Computed values

Crystal  System  Functional  Remark  net growth per cycle (GPC) of Mo at 400 °C [atoms/nm²]  net growth per cycle (GPC) of Si at 400 °C [atoms/nm²]
thermal ALD of MoSi2 on Si-terminated hexagonal MoSi2(10-11) from Mo((CH3)3CN)2(N(CH3)2)2, then SiH4  doses: 10 Pa for 2 s then 100 Pa for 10 s, with 5 s purges  a mean-field microkinetic model on rev-vdW-DF2 (worse than guessing on published processes)  this model missed its lab check; growth from the precursor alone may be false; the model has no sink for the precursor's carbon, so any that stays limits growth; saturation is unsure, as dense layers rebuild the surface; no growth of MoSi2, with solid SiC favoured; that may be false, as this functional puts deposition too far uphill; a gap in growth may be false, as a full layer can jam in the model  0.00  0.00